## Cl2F4Na2Pt (space group C2/m, monoclinic)
r²SCAN shifted to the HSE06 gap results
direct-transition absorption onset at α = 1 × 10⁴ cm⁻¹: 3.79 eV
computed excess of the optical onset over the energy gap: 0.10 eV
direct-transition absorption onset at α = 10 × 10⁴ cm⁻¹: 4.11 eV
coefficient of direct absorption for 589 nm light: 0.00 per μm
maximum theoretical PV efficiency for a 0.5-micrometer-thick absorber (direct absorption only): 0.3 %

## monoclinic C$_{10}$H$_{8}$Br$_{2}$CuN$_{2}$ (space group C2/c, #15)
r²SCAN+rVV10 shifted to the HSE06 gap results
direct-transition absorption onset at α = 1 × 10⁴ cm⁻¹: 3.06 eV
computed excess of the optical onset over the energy gap: 0.19 eV
direct-transition absorption onset at α = 10 × 10⁴ cm⁻¹: 4.34 eV
coefficient of direct absorption for 589 nm light: 0.00 per μm
maximum theoretical PV efficiency for a 0.5-micrometer-thick absorber (direct absorption only): 3.1 %

## BiAsO3 (space group P21/c)
r²SCAN+rVV10 shifted to the HSE06 gap results
direct-transition absorption onset at α = 1 × 10⁴ cm⁻¹: 4.08 eV
computed excess of the optical onset over the energy gap: 0.49 eV
direct-transition absorption onset at α = 10 × 10⁴ cm⁻¹: 4.37 eV
coefficient of direct absorption for 589 nm light: 0.00 per μm
maximum theoretical PV efficiency for a 0.5-micrometer-thick absorber (direct absorption only): 0.0 %

## monoclinic C$_{3}$H$_{6}$NO$_{5}$PZn (space group P2$_{1}$/c, #14)
r²SCAN+rVV10 shifted to the HSE06 gap results
direct-transition absorption onset at α = 1 × 10⁴ cm⁻¹: 6.75 eV
computed excess of the optical onset over the energy gap: 0.17 eV
direct-transition absorption onset at α = 10 × 10⁴ cm⁻¹: 7.13 eV
coefficient of direct absorption for 589 nm light: 0.00 per μm
maximum theoretical PV efficiency for a 0.5-micrometer-thick absorber (direct absorption only): 0.0 %

## monoclinic C$_{12}$H$_{7}$N$_{2}$O$_{7}$Pr (space group Cc, #9)
r²SCAN+rVV10 shifted to the HSE06 gap results
remark: 4f levels left out
direct-transition absorption onset at α = 1 × 10⁴ cm⁻¹: 3.04 eV
computed excess of the optical onset over the energy gap: 0.00 eV
direct-transition absorption onset at α = 10 × 10⁴ cm⁻¹: 3.06 eV
coefficient of direct absorption for 589 nm light: 0.00 per μm
maximum theoretical PV efficiency for a 0.5-micrometer-thick absorber (direct absorption only): 4.1 %

## monoclinic C$_{7}$H$_{6}$O$_{3}$S (space group P2$_{1}$/c, #14)
r²SCAN+rVV10 shifted to the HSE06 gap results
direct-transition absorption onset at α = 1 × 10⁴ cm⁻¹: 3.41 eV
computed excess of the optical onset over the energy gap: 0.01 eV
direct-transition absorption onset at α = 10 × 10⁴ cm⁻¹: 3.46 eV
coefficient of direct absorption for 589 nm light: 0.00 per μm
maximum theoretical PV efficiency for a 0.5-micrometer-thick absorber (direct absorption only): 1.6 %

## trigonal Li$_{2}$Pb$_{2}$NpO$_{6}$ (space group P$\bar{3}$, #147)
r²SCAN+rVV10 shifted to the HSE06 gap results
direct-transition absorption onset at α = 1 × 10⁴ cm⁻¹: 3.90 eV
computed excess of the optical onset over the energy gap: 0.78 eV
direct-transition absorption onset at α = 10 × 10⁴ cm⁻¹: 4.03 eV
coefficient of direct absorption for 589 nm light: 0.00 per μm
maximum theoretical PV efficiency for a 0.5-micrometer-thick absorber (direct absorption only): 0.3 %

## wurtzite LiCl
r²SCAN shifted to the HSE06 gap results
direct-transition absorption onset at α = 1 × 10⁴ cm⁻¹: 7.40 eV
computed excess of the optical onset over the energy gap: 0.05 eV
direct-transition absorption onset at α = 10 × 10⁴ cm⁻¹: 7.91 eV
coefficient of direct absorption for 589 nm light: 0.00 per μm
maximum theoretical PV efficiency for a 0.5-micrometer-thick absorber (direct absorption only): 0.0 %